First-principles data

Au2Ag3Sc3 [P-62m, hexagonal] by r²SCAN => n(Sc 3d) per atom summed over filled states 1.9, mean energy of the filled scandium 3d states measured from the Fermi level -2.21 eV, n(Ag 4d) per atom summed over filled states 9.8, mean energy of the filled silver 4d states measured from the Fermi level -4.87 eV, n(Au 5d) per atom summed over filled states 9.5, mean energy of the filled gold 5d states measured from the Fermi level -5.51 eV
Mn2CaC2 [I4/mmm, tetragonal] by r²SCAN => n(Mn 3d) per atom summed over filled states 5.8, mean energy of the filled manganese 3d states measured from the Fermi level -3.06 eV, n(C 2p) per atom summed over filled states 3.6, mean energy of the filled carbon 2p states measured from the Fermi level -4.21 eV
MnFeP2 [P21/m] by r²SCAN => n(Mn 3d) per atom summed over filled states 5.9, mean energy of the filled manganese 3d states measured from the Fermi level -2.66 eV, n(Fe 3d) per atom summed over filled states 7.0, mean energy of the filled iron 3d states measured from the Fermi level -2.55 eV, n(P 3p) per atom summed over filled states 3.6, mean energy of the filled phosphorus 3p states measured from the Fermi level -5.08 eV
Cu4Pd5Fe [P4/mmm, tetragonal] by r²SCAN => n(Fe 3d) per atom summed over filled states 6.4, mean energy of the filled iron 3d states measured from the Fermi level -3.96 eV, n(Pd 4d) per atom summed over filled states 9.5, mean energy of the filled palladium 4d states measured from the Fermi level -2.84 eV, n(Cu 3d) per atom summed over filled states 9.8, mean energy of the filled copper 3d states measured from the Fermi level -2.07 eV
InNi2Sr [R3m, rhombohedral] by r²SCAN => n(Ni 3d) per atom summed over filled states 8.9, mean energy of the filled nickel 3d states measured from the Fermi level -1.82 eV, n(In 5s) per atom summed over filled states 1.5, mean energy of the filled indium 5s states measured from the Fermi level -5.56 eV, n(In 5p) per atom summed over filled states 2.5, mean energy of the filled indium 5p states measured from the Fermi level -2.39 eV
Y3MgRhIr2Sn2 [Amm2] by r²SCAN => n(Y 4d) per atom summed over filled states 2.1, mean energy of the filled yttrium 4d states measured from the Fermi level -2.57 eV, n(Rh 4d) per atom summed over filled states 8.6, mean energy of the filled rhodium 4d states measured from the Fermi level -2.53 eV, n(Ir 5d) per atom summed over filled states 8.2, mean energy of the filled iridium 5d states measured from the Fermi level -2.42 eV
Cu2MgSr2 [Immm, orthorhombic] by r²SCAN => n(Cu 3d) per atom summed over filled states 9.9, mean energy of the filled copper 3d states measured from the Fermi level -2.85 eV
Ga4La2O9 [Pbam, orthorhombic] by r²SCAN => n(La 5d) per atom summed over filled states 1.1, occupied La 5d band centre relative to the VBM -2.49 eV, n(La 4f) per atom summed over filled states 0.2, occupied La 4f band centre relative to the VBM -1.58 eV, n(Ga 4s) per atom summed over filled states 0.5, occupied Ga 4s band centre relative to the VBM -5.43 eV
Zn4RbAsP2 [P4/mmm, tetragonal] by r²SCAN => n(As 4p) per atom summed over filled states 4.8, occupied As 4p band centre relative to the VBM -3.32 eV, n(P 3p) per atom summed over filled states 4.6, occupied P 3p band centre relative to the VBM -2.66 eV
Ti2Pd2Ag2InAl [P-4m2] by r²SCAN => n(In 5s) per atom summed over filled states 1.2, mean energy of the filled indium 5s states measured from the Fermi level -6.46 eV, n(In 5p) per atom summed over filled states 2.7, mean energy of the filled indium 5p states measured from the Fermi level -3.01 eV, n(Al 3p) per atom summed over filled states 2.7, mean energy of the filled aluminum 3p states measured from the Fermi level -3.23 eV
GaZnCuNi [P4mm, tetragonal] by r²SCAN => n(Ni 3d) per atom summed over filled states 9.0, mean energy of the filled nickel 3d states measured from the Fermi level -1.98 eV, n(Cu 3d) per atom summed over filled states 9.8, mean energy of the filled copper 3d states measured from the Fermi level -3.69 eV, n(Zn 3d) per atom summed over filled states 10, mean energy of the filled zinc 3d states measured from the Fermi level -7.68 eV
GaZn2La2 [C2/m, monoclinic] by r²SCAN => n(Ga 4s) per atom summed over filled states 1.3, mean energy of the filled gallium 4s states measured from the Fermi level -6.17 eV, n(Ga 4p) per atom summed over filled states 2.7, mean energy of the filled gallium 4p states measured from the Fermi level -1.76 eV
Ga4Ir5V [P4/mmm, tetragonal] by r²SCAN => n(Ga 4p) per atom summed over filled states 2.2, mean energy of the filled gallium 4p states measured from the Fermi level -5.34 eV
AsTe [P-1, triclinic] by r2SCAN+rVV10 => n(Te 5p) per atom summed over filled states 4.1, mean energy of the filled tellurium 5p states measured from the Fermi level -2.91 eV
C2H8N5O3P [P21/c, monoclinic] by r2SCAN+rVV10 => n(C 2p) per atom summed over filled states 1.9, occupied C 2p band centre relative to the VBM -7.25 eV, n(H 1s) per atom summed over filled states 0.5, occupied H 1s band centre relative to the VBM -8.08 eV, n(P 3p) per atom summed over filled states 1.5, occupied P 3p band centre relative to the VBM -6.78 eV
Ni2MnLa [R-3m, rhombohedral] by r²SCAN => n(La 5d) per atom summed over filled states 2.4, mean energy of the filled lanthanum 5d states measured from the Fermi level -2.24 eV, n(La 4f) per atom summed over filled states 0.2, mean energy of the filled lanthanum 4f states measured from the Fermi level -1.75 eV, n(Mn 3d) per atom summed over filled states 5.5, mean energy of the filled manganese 3d states measured from the Fermi level -3.05 eV
ScCo5Al4 [P4/mmm] by r²SCAN => n(Sc 3d) per atom summed over filled states 2.0, mean energy of the filled scandium 3d states measured from the Fermi level -1.93 eV, n(Co 3d) per atom summed over filled states 8.0, mean energy of the filled cobalt 3d states measured from the Fermi level -1.74 eV, n(Al 3p) per atom summed over filled states 2.4, mean energy of the filled aluminum 3p states measured from the Fermi level -4.04 eV
C7H13O8N [P1] by r2SCAN+rVV10 => n(N 2p) per atom summed over filled states 3.7, occupied N 2p band centre relative to the VBM -6.69 eV
BiRh2La [R-3m, rhombohedral] by r²SCAN => n(Bi 6s) per atom summed over filled states 1.6, mean energy of the filled bismuth 6s states measured from the Fermi level -11.83 eV, n(Bi 6p) per atom summed over filled states 3.3, mean energy of the filled bismuth 6p states measured from the Fermi level -3.73 eV
Sr4Ni [Cmce] by r2SCAN+rVV10 => n(Ni 3d) per atom summed over filled states 9.2, mean energy of the filled nickel 3d states measured from the Fermi level -1.45 eV
InBaIO6 [P312, trigonal] by r²SCAN => n(I 5p) per atom summed over filled states 1.4, occupied I 5p band centre relative to the VBM -5.57 eV, n(O 2p) per atom summed over filled states 5.0, occupied O 2p band centre relative to the VBM -2.00 eV
C15H10Br4N2 [P-1] by r2SCAN+rVV10 => n(C 2p) per atom summed over filled states 2.7, occupied C 2p band centre relative to the VBM -5.25 eV, n(H 1s) per atom summed over filled states 0.7, occupied H 1s band centre relative to the VBM -5.63 eV, n(N 2p) per atom summed over filled states 2.9, occupied N 2p band centre relative to the VBM -6.50 eV
Ti2RbSbO6 [C2/c, monoclinic] by r²SCAN => n(Sb 5p) per atom summed over filled states 1.5, occupied Sb 5p band centre relative to the VBM -3.38 eV, n(O 2p) per atom summed over filled states 4.9, occupied O 2p band centre relative to the VBM -2.56 eV
W2InAgO8 [P2/c, monoclinic] by r²SCAN => n(Ag 4d) per atom summed over filled states 9.9, occupied Ag 4d band centre relative to the VBM -1.07 eV, n(In 5s) per atom summed over filled states 0.5, occupied In 5s band centre relative to the VBM -6.29 eV, n(In 5p) per atom summed over filled states 0.7, occupied In 5p band centre relative to the VBM -4.79 eV
ZrLuF7 [P21, monoclinic] by r²SCAN => n(F 2p) per atom summed over filled states 5.5, occupied F 2p band centre relative to the VBM -2.11 eV
La3PN5 [I4/mcm, tetragonal] by r²SCAN => n(N 2p) per atom summed over filled states 4.0, mean energy of the filled nitrogen 2p states measured from the Fermi level -2.26 eV
Pd2CuRb3F9 [C2/m, monoclinic] by r2SCAN+U => n(Rb 4p) per atom summed over filled states 6.0, occupied Rb 4p band centre relative to the VBM -9.11 eV, n(Cu 3d) per atom summed over filled states 9.1, occupied Cu 3d band centre relative to the VBM -3.64 eV, n(Pd 4d) per atom summed over filled states 8.3, occupied Pd 4d band centre relative to the VBM -1.93 eV
AlAgTa [P21/m, monoclinic] by r²SCAN => n(Ta 5d) per atom summed over filled states 4.1, mean energy of the filled tantalum 5d states measured from the Fermi level -1.85 eV, n(Ag 4d) per atom summed over filled states 9.8, mean energy of the filled silver 4d states measured from the Fermi level -5.26 eV, n(Al 3p) per atom summed over filled states 2.4, mean energy of the filled aluminum 3p states measured from the Fermi level -3.20 eV
Sc4AlN3 [P63/mmc] by r²SCAN => n(Sc 3d) per atom summed over filled states 1.5, mean energy of the filled scandium 3d states measured from the Fermi level -3.15 eV, n(Al 3p) per atom summed over filled states 2.4, mean energy of the filled aluminum 3p states measured from the Fermi level -2.07 eV, n(N 2p) per atom summed over filled states 4.2, mean energy of the filled nitrogen 2p states measured from the Fermi level -3.90 eV
ThNaKF6 [P-3, trigonal] by r²SCAN => n(F 2p) per atom summed over filled states 5.6, occupied F 2p band centre relative to the VBM -1.07 eV
AlPtRhSc [F-43m, cubic] by r²SCAN => n(Al 3p) per atom summed over filled states 2.3, mean energy of the filled aluminum 3p states measured from the Fermi level -3.94 eV
SnCuK2Cl5 [Cmc21, orthorhombic] by r2SCAN+rVV10 => n(Sn 5p) per atom summed over filled states 1.4, n(Cl 3p) per atom summed over filled states 5.6, occupied Cl 3p band centre relative to the VBM -3.88 eV